formula & symmetry & case & functional & remark & highest zone-center phonon [cm⁻¹] \\
\hline
ScInBiO$_{2}$ & I4mm & ε$_{biax}$ = +2.4% in the (001) plane & MACE-MPA-0 (machine-learned potential) & without LO-TO splitting & 495 \\